Computed values

- CuPd(110) on HfSiO4(101) (zircon structure): r2SCAN+rVV10 equilibrium interfacial distance d0 2.12 Å
- a-Al0.6Y0.4O1.5 deposited on GaAs: r2SCAN with hybrid band edges (remark: a learned potential made the glass; this method failed its lab check) conduction band discontinuity (insulator minus the semiconductor) 2.099 eV, valence band discontinuity (barrier for holes from the semiconductor into the insulator) 3.305 eV
- film of Cr(110) on spinel-type ZnAl2O4(001): r2SCAN+rVV10 (remark: this method failed a lab check: a work of adhesion's change between two substrates) interfacial work of separation 1.54 J m-2, Wad (capped at 2γ_metal) 1.54 J m-2, angle of contact 121 °
- Bi in place of Ge or Si at the interface of Ge on Si(110), 1.59×10¹⁴ per cm²: r²SCAN relative energy E_rel on an interior Si lattice site (main interface site taken as zero) 0.01 eV, substitutional impurity energy in the fifth atomic plane of silicon, referenced to the principal interfacial site 0.02 eV, energy difference ΔE (substitutional site in the 3rd Si atomic plane minus main interfacial site) 0.04 eV, relative energy (Si site in the 2nd Si atomic layer vs. main interface site) 0.07 eV, energy with respect to the main interfacial site when replacing Si in the first atomic layer of silicon 0.09 eV, energy with respect to the main interfacial site when replacing Ge in the first atomic layer of germanium 0.04 eV